Within DFT-r2SCAN, Be migration by the interstitial mechanism in Ni3Si (space group Pm-3m) is found to have a net Bader charge of the Be atom in the transition state of 1.56 e, a m_Be at the TS of 0 Bohr magnetons, a transition-state relaxation volume of 16.6 Å³, a shortest Be–Ni separation in the transition-state geometry of 2.12 Å and a shortest Be–Si separation in the transition-state geometry of 2.49 Å.
the gas-phase protolysis Hf(N(CH3)2)4 + CH3OH → Hf(N(CH3)2)3(CH3O) + HN(CH3)2 was studied in r²SCAN-D4//ωB97X-D3(BJ) (remark: the same calculation in ωB97M-V missed its lab check on activation energies), where its 298 K activation enthalpy for the singlet channel measured from the separated-reactant asymptote equals -46.8 kJ/mol.